{"formula": "β-brass (CuZn)", "sg": "Pm-3m, No. 221", "xc": "r2SCAN meta-GGA", "remark": "without LO-TO splitting", "top zone-centre optical mode [cm^-1]": 206}
{"formula": "BiSbSTe2", "sg": "Cm, No. 8", "xc": "PET-OMat-S (machine-learned potential)", "remark": "doubtful: it relaxed to a cell whose proportions differ from the given one's by over 8%; without LO-TO splitting", "top zone-centre optical mode [cm^-1]": 304}